Computed values

Mn7Sb2S10 [C2] | r2SCAN+rVV10 | crystallographic density Dx 3.77 g/cm3 | energy relative to the most stable decomposition products 29 meV atom⁻¹ | cohesive energy 4.06 eV/atom
CaCsSbSe4 [P21] | DFT (r2SCAN) | mean atomic volume 35 A^3/atom
CaCoO2 [I-42d] | r2SCAN+U | magnetic moment 0.0 Bohr magnetons per atom
Cd3K2CsSb3 [P63/mcm] | r2SCAN+rVV10 | mean atomic volume 36 A^3/atom